First-principles data

β-gallium sesquioxide, neutral missing oxygen atom (on the site with bonds of Ga 1.87, Ga 2.01, Ga 2.08, Ga 2.08 Å), net charge 0 by RPA+ on r2SCAN's orbitals (remark: this method missed its lab check) → E_form vs. ½ O₂(g) 5.37 eV
rocksalt rubidium bromide, neutral missing bromine atom, net charge 0, unpaired electrons: 1 by r2SCAN (remark: this method missed its lab check) → E_form vs. ½ Br₂(g) 4.46 eV
In2O3, neutral O vacancy, bixbyite, charge 0 by r2SCAN (remark: In r2SCAN the vacancy relaxed to another form in the larger cell than in the smaller, whose atoms are shown below, with a neighbour's distance 0.23 Å different; this method missed its lab check) → E_form vs. ½ O₂(g) 4.07 eV
KBr, neutral Br vacancy, rock-salt, charge 0, unpaired electrons: 1 by HSE06 (remark: this method missed its lab check) → E_form vs. ½ Br₂(g) 4.31 eV
HfO2, neutral O vacancy (on the site with bonds of Hf 2.04, Hf 2.05, Hf 2.14 Å), monoclinic, charge 0 by HSE06 (remark: this method missed its lab check) → E_form vs. ½ O₂(g) 6.57 eV
MgO, neutral O vacancy, rock-salt, charge 0 by RPA+ on HSE06's orbitals (remark: this method missed its lab check) → E_form vs. ½ O₂(g) 7.53 eV
SnO2, neutral O vacancy, rutile, charge 0 by CCSD(T) embedded in RPA+ (remark: this method missed its lab check) → E_form vs. ½ O₂(g) 4.95 eV
rocksalt lithium iodide, neutral missing iodine atom, net charge 0, unpaired electrons: 1 by HSE06 (remark: this method missed its lab check) → E_form vs. ½ I2(g) 3.77 eV